DFT results

H2AlI5 (P1) by r²SCAN+D3(BJ) → lowest q = 0 optical phonon frequency ν_opt (minus sign if imaginary) 26.73 cm-1
CdZn2In2O6 (R3m), at 5 GPa by MACE-MPA-0 (machine-learned potential) → lowest q = 0 optical phonon frequency ν_opt (minus sign if imaginary) 41.67 cm-1